First-principles data

Tl2In3Cl2Br3 in Cm by BEEF-vdW (remark: doubtful) => directional harmonic mean hole mass ⟨1/mh*⟩⁻¹ 0.498 mₑ
AlGa₂P₂Sb in Cm, No. 8, under biaxial strain of +2% in the (100) plane, other dimensions fixed by LAK => computed lowest direct bandgap 1.462 eV
Pd₅Zn in Cmmm, No. 65 by r2SCAN => DOS near EF (about ±0.2 eV) 0.985 states/eV per atom
FHO in P2₁2₁2₁, No. 19, under 3 GPa pressure by HSE06+D3 => computed energy gap 6.44 eV
Hf3SeS4Te in P1 by PET-OMat-S+D3(BJ) (machine-learned potential) => bulk modulus K 33 GPa
AsLuTe in P4/nmm, No. 129 by HSE06 => ΔHf -1.20 eV atom⁻¹
β-GaS in P63/mmc by LDA (remark: without LO-TO splitting) => highest optical phonon frequency at Γ 376 cm⁻¹; vs measured: highest zone-centre phonon 360.7 cm⁻¹ (β, 293 K, A1g, Raman-active modes, Raman scattering)
FeLuO₆Sr₂ in Fm3̄m, No. 225 by HSEsol (remark: not the ground state) => Voigt-Reuss-Hill Poisson ratio ν_VRH 0.277, polycrystalline longitudinal elastic wave velocity vl 6.508 km s⁻¹, S-wave velocity of the polycrystalline material 3.616 km s⁻¹, Debye temperature (elastic) 520.4 K